DFT results

- Hf<sub>2</sub>TiO<sub>6</sub> (P4<sub>2</sub>/mnm), compare: mixture: PBEsol against the same mixture relaxed again energy in PBEsol above the mixture of its competing phases 63 meV per atom
- Ca<sub>3</sub>YZn<sub>4</sub> (P4/mmm), compare: mixture: PBEsol against the same mixture relaxed again energy in PBEsol above the mixture of its competing phases 19 meV per atom
- Rb<sub>2</sub>Mn<sub>3</sub>Te<sub>4</sub> (Ibam), compare: mixture: PBEsol against the same mixture relaxed again energy in PBEsol above the mixture of its competing phases -32 meV per atom
- SrCoGe<sub>3</sub> (I4mm), compare: mixture: PBEsol against the same mixture relaxed again energy in PBEsol above the mixture of its competing phases -37 meV per atom
- cobalt ludwigite (Co<sub>3</sub>O<sub>2</sub>(BO<sub>3</sub>)), compare: mixture: PBEsol against the same mixture relaxed again energy in PBEsol above the mixture of its competing phases 71 meV per atom
- Zr<sub>4</sub>CuP (P4/mcc), compare: mixture: PBEsol against the same mixture relaxed again energy in PBEsol above the mixture of its competing phases 61 meV per atom
- Zr2AlC MAX phase (P63/mmc), compare: mixture: PBEsol against the same mixture relaxed again energy in PBEsol above the mixture of its competing phases 22 meV per atom
- palmierite-type Ba<sub>3</sub>Nb<sub>2</sub>O<sub>8</sub> (R-3m), compare: mixture: PBEsol against the same mixture relaxed again energy in PBEsol above the mixture of its competing phases 41 meV per atom
- GaNb4Se8 (F-43m), compare: mixture: PBEsol against the same mixture relaxed again energy in PBEsol above the mixture of its competing phases 20 meV per atom